Simulation summary

Crystal	Symmetry	Theory	Remark	Mixing energy relative to EuAu5 and EuAg5 in the P6/mmm structure [meV/atom]
EuAg4Au	Cmmm	PBE	doubtful: it includes the strain energy of another functional's geometry	-14.13